Simulation summary

r²SCAN+D3(BJ)-ATM run on MgCdZn4O6 (space group Pm), substitutional Li on the Mg site, sublattice concentration 1/4 finished: energy of substitution = 3.25 eV
DFT-PBEsol run on YCoSi (space group P4/nmm), substitutional Sc on the Y site, sublattice concentration 1/8 finished: energy of substitution = -0.03 eV